At the rev-vdW-DF2 level, *Rh(CH2CHCH2)(CO)2 + *O → *Rh(CH2CHCH)(CO)2 + *OH on Rh(111) (remark: this method puts whole depositions too far uphill) shows a ΔE_rxn (species adsorbed separately) of 0.11 eV.
At the rev-vdW-DF2 level, the reaction SiH2N(CH3)2* → SiHN(CH3)2* + H* on Si-terminated CoSi2(111) (remark: not checked against measurements) shows a ΔE_rxn (species adsorbed separately) of 0.05 eV.
At the rev-vdW-DF2 level, the reaction Ta(N(CH3)2)4(NH2)* → Ta(N(CH3)2)4(NH)* + H* on N-terminated ε-TaN(10-11) (remark: this method puts whole depositions too far uphill) shows a ΔE_rxn (species adsorbed separately) of -1.49 eV.
At the RPBE//r2SCAN+rVV10 level, the etch step *TiCl + *Cl → TiCl2(g) (the Ti is an adatom, and takes Cl from the terrace) on Ti(0001) with 0.8×10¹⁴ Cl/cm² on its terrace (lateral cell area of 1.19 nm²) (remark: not checked against measurements; its electronic state is in doubt; r2SCAN+rVV10's magnetism here may be an artefact; the open-shell product is less sure) shows an overall reaction energy to the desorbed products of 3.58 eV, an energy change on desorption of the gaseous product of 3.38 eV and a negative of the adsorption energy of the gaseous product in its most stable adsorbed form found of 3.66 eV.
According to r2SCAN+rVV10, the reaction Si-O + H2O → Si-OH + H-O of one molecule with one Si-O bond in Al2SiO5 in the amorphous state (3 typical bonds, averaged) (remark: this method missed its lab check on reaction energies; a learned potential made the glass; the search is unsure in glasses with a metal; at some sites the attacked bond doesn't fully break) has an energy of reaction from the separated gas molecule and glass, negative when energetically favored of 0.62 eV.
At the r2SCAN+rVV10//rev-vdW-DF2 level, the reaction Mo((CH3)3CN)* → Mo* + (CH3)3CN* on Mo/N-terminated β-Mo2N(001) (remark: this method puts whole depositions too far uphill; the program warned about an electronic state) shows a ΔE_rxn (species adsorbed separately) of 0.53 eV.
At the HSE06-D3(BJ)//r2SCAN+rVV10 with a CCSD(T) cluster correction level, the etch step (*Si)(*SiH)2SiH + H(g) → (*SiH)2SiH2 + *Si• (H• breaking the Si-Si back bond) on H/Si(110) at a coverage of one H on every top-layer Si atom (periodic slab with a lateral area of 1.25 nm²) (remark: not checked against measurements) shows a ΔE_rxn from isolated reactants to product of -0.90 eV.
At the ωB97M-V//r2SCAN+rVV10 level, the reaction [C5H9O2]* + HfCl4 → Cl* + [C5H9O2]HfCl3 at a full inhibitor layer of pivalic acid (bound by tBuCOOH + OH* → C5H9O2* + H2O; 2.8 per nm²) on amorphous SiO2 surface bearing 4.1 OH groups per nm² (lateral cell area: 1.45 nm²) (remark: not checked against measurements; one patch of a glass that a learned potential made; the slab has a lower form) shows a reaction energy with the products still adsorbed, referenced to the separated reactants of -0.71 eV and a ΔEr for non-interacting reactants going to non-interacting products of 0.33 eV.
At the rev-vdW-DF2 level, the reaction Ir(acac)* + O* → Ir* + CH3C(O)2CHC(CH3)O* on Ir(111) (acac: acetylacetonate) (remark: this method puts whole depositions too far uphill) shows a ΔE_rxn (species adsorbed separately) of 0.69 eV.
According to rev-vdW-DF2, the reaction CH4* → CH3* + H* on Co(0001) (remark: not checked against measurements) has a ΔE_rxn (species adsorbed separately) of -0.22 eV.
At the rev-vdW-DF2//r2SCAN+rVV10 level, the reaction MoOCl4 → MoOCl3* + Cl* at a full inhibitor layer of butylphosphonic acid (bound by BuPO3H2 → PC4H10O3* + ½ H2; 5.4 per nm²), less one molecule per cell, on clean tungsten (110) surface (lateral cell area: 1.48 nm²) (remark: not checked against measurements; a product has no bond to the surface, and might desorb; the inhibitors move aside, over an unknown barrier; the reference layer relaxed to a lower form) shows a reaction energy with the products still adsorbed, referenced to the separated reactants of -2.48 eV.
According to rev-vdW-DF2, the reaction RhCl(CO)2* + Si* → Rh(CO)2* + SiCl* on Si-terminated MnP-type RhSi(011) (axes b < a < c) (remark: this method puts whole depositions too far uphill) has a ΔE_rxn (species adsorbed separately) of -0.29 eV.
At the r2SCAN+rVV10 level, the reaction MoO2Cl2 → MoO2Cl2* (between the inhibitors) at a full inhibitor layer of butylamine (bound by BuNH2 → C4H10N* + ½ H2; 5.9 per nm²), less one molecule per cell, on bare Mo(110) (1.54 nm² cell) (remark: not checked against measurements; the inhibitors move aside, over an unknown barrier) shows a reaction energy with the products still adsorbed, referenced to the separated reactants of -4.10 eV.
At the RPBE//rev-vdW-DF2 level, *IrF5 + *AlH3F → *IrHF5 + *AlH2F on the mixed Al/Ir-terminated IrAl(110) surface (remark: this method puts whole depositions too far uphill; a bond is so stretched that an adsorbate may be little more than its pieces) shows a ΔE_rxn (species adsorbed separately) of 0.42 eV.
At the optB88-vdW//rev-vdW-DF2 level, the step Si2H6* + F* → SiH3SiH2* + HF* on the Si-terminated (112) facet of the tetragonal phase of WSi2 (remark: not checked against measurements) shows a ΔE_rxn (species adsorbed separately) of 0.92 eV.
According to ωB97M-V//r2SCAN+rVV10, the reaction OH* + PhPO3H2 → C6H6O3P* + H2O (PhPO3H2 = phenylphosphonic acid) on amorphous HfO2 surface bearing 6.7 OH groups per nm² (lateral cell area: 1.19 nm²) (remark: not checked against measurements; one patch of a glass that a learned potential made) has a reaction energy with the products still adsorbed, referenced to the separated reactants of -2.24 eV and a reaction energy including product desorption, relative to the separated reactants, with the surface annealed of -1.22 eV.